Si8C7Ge [Amm2, no. 38], neutral C vacancy (VC) (site 2 of 4), 32-atom supercell, elemental reference states by r²SCAN => defect formation energy 4.59 eV
ZnGeO3 [Pnma], (100) surface, 10.1 Å film by r2SCAN+SOC (remark: doubtful: it includes the strain energy of another functional's geometry) => surface energy per unit area 1.20 J m-2
SnHf2Se6 [C2/m, no. 12], isolated sheet, layer number N = 1 by optB88-vdW => cleavage energy 0.35 J m-2
Ca3Au6Si2Ge4 [Fmm2] by PBEsol => crystal density 9.269 g/cm^3, mean nearest-neighbour distance 2.621 Å, unit-cell parameter a 6.229 Å, unit-cell parameter b 18.58 Å, lattice parameter c 10.21 Å, average nearest-neighbor distance around Ge (CN = 5) 2.575 Å